When Cd5S2SeTe2 [I-4m2] (+2.4% uniaxial strain along [001], other dimensions held) is calculated with Stillinger-Weber (force field), the energy relative to the unstrained cell is 4.155 meV/atom and the uniaxial stress, positive in tension is 1.898 GPa. When cubic perovskite BaTiO3 (ε = +3% along [111], all other strain components zero) is calculated with r²SCAN, the energy relative to the unstrained cell is 11.64 meV/atom and the uniaxial stress, positive in tension is 9.903 GPa. We ran LDA on cubic AlLaO3 [Pm-3m] (+2% uniaxial strain along [110]) and found that its energy relative to the unstrained cell is 4.514 meV/atom, its uniaxial stress, positive in tension is 7.154 GPa and its hole mass (harmonic mean over directions) is 0.866 m_e. When hexagonal BN ((0001) in-plane biaxial strain of +1.5%, no out-of-plane cell relaxation) is calculated with GFN1-xTB (tight binding), the energy relative to the unstrained cell is 13.37 meV/atom and the mean in-plane stress, positive in tension is 14.97 GPa. We ran LDA on 4H-Ge [P63/mmc] (shear strain of +1.12% between the [1-100] and [0001] directions) and found that its energy relative to the unstrained cell is 0.401 meV/atom and its shear stress is 0.525 GPa. When Ga2Al3As3Sb2 [R3m] (+3% biaxial strain in the (11-20) plane, other dimensions held) is calculated with PBEsol, the energy relative to the unstrained cell is 19.04 meV/atom and the mean in-plane stress, positive in tension is 3.867 GPa. When h-ScN (uniaxial [0001] strain of -3%) is calculated with PET-MAD-S 1.6 (machine-learned potential), the energy relative to the unstrained cell is 14.29 meV/atom and the uniaxial stress, positive in tension is -11.96 GPa. We ran PBE+D3(BJ) on Cu3AsS4 [Pmn21] (+1.5% biaxial strain in the (001) plane, other dimensions held) and found that its energy relative to the unstrained cell is 4.515 meV/atom and its mean in-plane stress, positive in tension is 2.603 GPa. When osbornite (TiN) (uniaxial [001] strain of +2%) is calculated with GFN1-xTB (tight binding), the energy relative to the unstrained cell is 3.160 meV/atom and the uniaxial stress, positive in tension is 5.197 GPa. When rocksalt YN [Fm-3m] (-0.8% (001) biaxial strain) is calculated with SCAN, the energy relative to the unstrained cell is 1.715 meV/atom and the mean in-plane stress, positive in tension is -3.227 GPa. We ran AM05 on a free-standing 2D crystal of Mo1 Se1 Te1 (strained -0.75% along both in-plane axes) and found that its energy relative to the unstrained cell is 1.605 meV/atom and its mean in-plane stress, positive in tension is -1.016 N/m. When Hf1 N6 Ti3 Zr2 [P3m1] (+1% (11-20) biaxial strain) is calculated with SevenNet-0 (machine-learned potential), the energy relative to the unstrained cell is 2.632 meV/atom and the mean in-plane stress, positive in tension is 3.849 GPa. When Mg3 Se1 Te2 [Imm2] (+0.75% (010) biaxial strain) is calculated with CHGNet 0.3.0 (machine-learned potential), the energy relative to the unstrained cell is 0.377 meV/atom and the mean in-plane stress, positive in tension is 0.269 GPa. When Ge1 O6 Sn1 Zn2 [R3] (-3% (0001) biaxial strain) is calculated with SevenNet-l3i5 (machine-learned potential), the energy relative to the unstrained cell is 23.47 meV/atom and the mean in-plane stress, positive in tension is -11.86 GPa. When Mn3Co3Pt2 [P4mm] (-2% biaxial strain in the (001) plane) is calculated with MACE-MPA-0 (machine-learned potential) (remark: not the ground state), the energy relative to the unstrained cell is 6.528 meV/atom and the mean in-plane stress, positive in tension is -4.175 GPa. We ran PET-MAD-S 1.6 (machine-learned potential) on ordered Al1.5Ga0.5O3 [Cm] (-3% (010) biaxial strain) and found that its energy relative to the unstrained cell is 24.05 meV/atom and its mean in-plane stress, positive in tension is -13.63 GPa. When TiO2 [P3221] (-0.8% biaxial strain in the (0001) plane) is calculated with PBE+D2, the energy relative to the unstrained cell is -3.966 meV/atom and the mean in-plane stress, positive in tension is 0.993 GPa. When ordered ZnS0.5Te0.5 [P3m1] (uniaxial [1-100] strain of -0.75%) is calculated with Stillinger-Weber (force field), the energy relative to the unstrained cell is 0.525 meV/atom and the uniaxial stress, positive in tension is -0.919 GPa. We ran rigid-ion Morse (force field) on ordered Ge0.5Si0.5O2 [P21/c] (uniaxial [100] strain of +0.5%) and found that its energy relative to the unstrained cell is 0.285 meV/atom and its uniaxial stress, positive in tension is 1.814 GPa. When a free-standing 2D crystal of Hf2 Se6 Zr1 (strained +3% along both in-plane axes) is calculated with SevenNet-l3i5 (machine-learned potential), the energy relative to the unstrained cell is 15.81 meV/atom and the mean in-plane stress, positive in tension is 1.925 N/m. When ordered Cd0.5Zn0.5O [Cm] (-0.75% (001) biaxial strain) is calculated with CHGNet 0.3.0 (machine-learned potential), the energy relative to the unstrained cell is 0.566 meV/atom and the mean in-plane stress, positive in tension is -0.823 GPa. When zincblende Si0.5Ge0.5 ((110) in-plane biaxial strain of +1.6%, no out-of-plane cell relaxation) is calculated with MS2, the energy relative to the unstrained cell is 7.558 meV/atom and the mean in-plane stress, positive in tension is 3.362 GPa. We ran PET-MAD-S 1.6 (machine-learned potential) on Mo1 N2 Ti1 [P3m1] (-4.5% (10-10) biaxial strain) and found that its energy relative to the unstrained cell is 75.70 meV/atom and its mean in-plane stress, positive in tension is -28.17 GPa. We ran rigid-ion Morse (force field) on Ge1 O6 Si2 [C222] (ε = +2% along [100], all other strain components zero) and found that its energy relative to the unstrained cell is 3.439 meV/atom and its uniaxial stress, positive in tension is 3.672 GPa. We ran rigid-ion Morse (force field) on Ge1 Li8 O6 [P63cm] (uniaxial [1-100] strain of +0.5%) and found that its energy relative to the unstrained cell is 0.077 meV/atom and its uniaxial stress, positive in tension is 0.493 GPa. We ran PET-MAD-S 1.6 (machine-learned potential) on SnGe3Si12 [Cm] (+1.6% biaxial strain in the (100) plane) and found that its energy relative to the unstrained cell is 5.057 meV/atom and its mean in-plane stress, positive in tension is 2.349 GPa. When Ag1 F2 H1 Li2 [P-3m1] (-1.5% (0001) biaxial strain) is calculated with SevenNet-l3i5 (machine-learned potential), the energy relative to the unstrained cell is 1.823 meV/atom and the mean in-plane stress, positive in tension is -1.889 GPa. We ran PBE on O2 Si1 [C2/c] (-1.6% (010) biaxial strain) and found that its energy relative to the unstrained cell is 2.525 meV/atom and its mean in-plane stress, positive in tension is -1.392 GPa. When As3 Ga1 In2 [I-4m2] (+3% (001) biaxial strain) is calculated with PBE, the energy relative to the unstrained cell is 11.06 meV/atom and the mean in-plane stress, positive in tension is 2.099 GPa. We ran PET-OMAD-S (machine-learned potential) on ordered Hf0.25Ti0.75O2 [Cm] (-2% (100) biaxial strain) (remark: doubtful) and found that its energy relative to the unstrained cell is 6.545 meV/atom and its mean in-plane stress, positive in tension is -4.203 GPa. When Li12Au4SO11 [Amm2] (+1.5% uniaxial strain along [010], other dimensions held) is calculated with PBEsol, the energy relative to the unstrained cell is 0.953 meV/atom and the uniaxial stress, positive in tension is 1.847 GPa. When ordered Hg0.25Zn0.75S [P3m1] (shear strain of +1.12% between the [1-100] and [11-20] directions) is calculated with Stillinger-Weber (force field), the energy relative to the unstrained cell is 0.232 meV/atom and the shear stress is 0.315 GPa.